Calculated properties

| Crystal | Space group | Method | Remark | Result |
|---|---|---|---|---|
| Rb3Nd2TbS6 | C2/m | r2SCAN+rVV10 | 4f levels left out | ΔE_hull 3 meV atom⁻¹; density 4.36 g/cm³ |
| Ag2GdO4Pr | P-3m1, no. 164 | r²SCAN | 4f levels left out | ΔE_hull 29 meV atom⁻¹; density 6.62 g/cm³; net magnetic moment excluding Pr 4f moments 0.00 μB per formula unit |
| C18H11BrCl2N2O | P-1 | r2SCAN+rVV10 | - | ΔE_hull 329 meV atom⁻¹; cohesive energy of the solid 5.20 eV/atom; density 1.76 g/cm³ |
| AgAuS4Y2 | P-6m2, no. 187 | r2SCAN+rVV10 | - | ΔE_hull 85 meV atom⁻¹; cohesive energy of the solid 4.97 eV/atom; density 4.81 g/cm³; ΔH_f (incl. SOC) -1.468 eV/atom |